First-principles data

SiHI2 on Si-precovered (15.3 nm⁻²) Ni-terminated δ-Ni2Si(100), b<a<c, lateral cell area: 1.05 nm²
functional: rev-vdW-DF2
d_min(Si_ads-Si_surf): 2.36 angstrom
maximum I–Si bond distance in the adsorbate: 2.51 angstrom
silicon–hydrogen bond length in the adsorbate: 1.50 angstrom